Compound  Symmetry  Theory  Remark  Energy of mixing from Ga2S2Se and Ga2Te2Se in the I41md structure [meV/atom]
monoclinic Ga2TeSSe  Cc, monoclinic  WC  doubtful: the cell and its end members may not have kept one structure  -6.685
monoclinic Ga4Te3SSe2  Cm, monoclinic  r2SCAN  doubtful: the cell and its end members may not have kept one structure  6.843